Calculated properties

Compound & Method & Remark & Result \\
\hline
interstitial oxygen in amorphous Ga$_{2}$O$_{3}$ & DD-PBE0 & a learned potential made the glass; not checked against measurements, and a related check on crystals missed & σ of ε(0/-2) over sites 0.18 eV; SD over sites of the (0/-2) CTL above the VBM 0.21 eV \\
V_O defect in amorphous In-Sc oxide, In/Sc = 5/1 & HISS & a learned potential made the glass; not checked against measurements; leaves out sites that trap nothing; at some sites another trap is over 1 eV lower & σ of ε(+2/0) over sites 0.50 eV; site-to-site variation (standard deviation) of the +2/0 level, after any energetically favourable hop at each charge 0.36 eV; standard deviation among sites of the +2/0 charge transition level, both charge states confined to one site 0.33 eV \\
H interstitial in an amorphous Ga-Sn mixed oxide (Ga:Sn = 1:1 by moles of metal) & DD-PBE0 & a learned potential made the glass; not checked against measurements & SD over sites of the (+1/-1) CTL (hydridic H only at q = -1) 0.23 eV \\
H atom trapped in an O vacancy in amorphous In-Ga-Sn-Zn oxide (In:Ga:Sn:Zn = 2:1:1:2) & DD-PBE0 & a learned potential made the glass; not checked against measurements; some of its traps are shallow in r2SCAN, and may ionise in a larger cell; at some sites another trap is over 1 eV lower & σ of ε(+1/-1) over sites 0.30 eV; site-to-site variation (standard deviation) of the +1/-1 level, after any energetically favourable hop at each charge 0.32 eV \\